Within HSE06 with spin–orbit coupling, holes in the valence band of Ga3AsTe2Se in Cm is found to have a Seebeck coefficient α for a doping density of 1e+18/cm³ at 300 K of 419 uV/K, a Seebeck coefficient α for a doping density of 1e+19/cm³ at 300 K of 232 uV/K, a Seebeck coefficient α for a doping density of 1e+20/cm³ at 300 K of 96 uV/K and a Seebeck coefficient α for a doping density of 1e+21/cm³ at 300 K of 37 uV/K.